{"formula": "Pca21 ZrO2(100) on 4H SiC(11-20)", "xc": "r2SCAN+rVV10", "work of separation [J/m²]": 3.72, "shortest distance across [Å]": 1.68, "interface dipole [eV]": -0.493}
{"formula": "cubic TbZn(111)/rhombohedral Bi(0001) junction", "xc": "r2SCAN+rVV10", "work of separation [J/m²]": 1.85, "shortest distance across [Å]": 3.03, "contact potential [eV]": -1.37}
{"formula": "Fm-3m HfN(100) on P213 PtAl(100)", "xc": "r2SCAN+rVV10", "work of separation [J/m²]": 2.69, "shortest distance across [Å]": 2.63, "contact potential [eV]": -2.20}
{"formula": "cubic LiF(100)/cubic BeTe(100) junction", "xc": "r2SCAN+rVV10", "work of separation [J/m²]": 0.671, "shortest distance across [Å]": 1.57, "interface dipole [eV]": -3.41}
{"formula": "cubic Co2FeAl(100)/cubic LiF(100) junction", "xc": "r2SCAN+rVV10", "remark": "this method failed a lab check: work of separation", "work of separation [J/m²]": 0.962}
{"formula": "cubic RbCl(100)/orthorhombic InI(010) junction", "xc": "r2SCAN+rVV10", "work of separation [J/m²]": 0.258, "shortest distance across [Å]": 3.32, "interface dipole [eV]": -0.663}
{"formula": "trigonal BeF2(10-10)/hexagonal GaN(10-10) junction", "xc": "r2SCAN+rVV10", "work of separation [J/m²]": 1.68, "shortest distance across [Å]": 1.73, "interface dipole [eV]": 1.51}
{"formula": "trigonal ZrS2(0001)/cubic Gd2O3(110) junction", "xc": "r2SCAN+rVV10", "work of separation [J/m²]": 0.470, "shortest distance across [Å]": 2.75, "interface dipole [eV]": 0.843}